DFT results

DFT-PBEsol predicts that a neutral vacant Ca site (Va_Ca) (7-fold site) in AlGa2Ca4 (space group R-3m) (cell size N_atoms = 28) has a N(E) within ~0.4 eV of EF of 0.705 states/eV per atom.
DFT-PBEsol gives a neutral vacant C site (Va_C) (next to 1 Fe) in FeY2C2 (space group C2/m) (cell size N_atoms = 30) a N(E) within ~0.4 eV of EF of 0.658 states/eV per atom, an electron spin polarization in an energy window around EF of 4.23 %, a total spin magnetic moment of the cell of 2.552 μ_B and a maximum spin magnetic moment on a single atom of 0.648 μ_B.
DFT (LDA) predicts that Ti2NaO4 (space group Fd-3m) has a N(E) within ~0.4 eV of EF of 0.347 states/eV per atom.
DFT (r2SCAN) gives Ag2Mg4Ca (space group P42/mnm) a N(E) within ~0.4 eV of EF of 0.380 states/eV per atom.
hybrid DFT (HSE06) gives La6CN2O3 (space group C2/m) a N(E) within ~0.4 eV of EF of 0.198 states/eV per atom, a GH of 69.33 GPa, a modulus of elasticity (Hill average) of 175.9 GPa and a Hill-averaged Poisson ratio of 0.269.
DFT-PBEsol predicts that Sc4Sb2AsTe (space group P2/m) has a N(E) within ~0.4 eV of EF of 0.346 states/eV per atom.
hybrid DFT (HSE06) gives a neutral vacant Pd site (Va_Pd) (4-fold site) in Pd4La2P3 (space group C2) (cell size N_atoms = 36) a N(E) within ~0.4 eV of EF of 0.208 states/eV per atom.
DFT-PBEsol gives neutral Bi on the Ti site (Bi_Ti) (site 2 of 2) in BiInTi4N2 (space group P-6m2) (cell size N_atoms = 32) a N(E) within ~0.4 eV of EF of 0.614 states/eV per atom.
rev-vdW-DF2 predicts that Ta on the Ti site (Ta_Ti) in Rh5Ti2Si (space group Pbam) (x_Ta = 25%) has a N(E) within ~0.4 eV of EF of 0.353 states/eV per atom.
OFR2 gives a neutral Se vacancy (site 2 of 3) in Sc5TeSe5 (space group P-1) (33-atom cell) a N(E) within ~0.4 eV of EF of 0.495 states/eV per atom.
OFR2 gives Ba substituting for Ca in CaCu3S3 (space group R-3) (1 in 8) a N(E) within ~0.4 eV of EF of 0.655 states/eV per atom.
DFT-PBEsol predicts that V2Ni10AsP (space group I4/mmm) has a N(E) within ~0.4 eV of EF of 0.986 states/eV per atom, an electron spin polarization in an energy window around EF of 23.95 %, a maximum spin magnetic moment on a single atom of 0.657 μ_B and an excess enthalpy over a mechanical mixture of P4/mmm VNi5As and P4/mmm VNi5P of 11.10 meV atom⁻¹.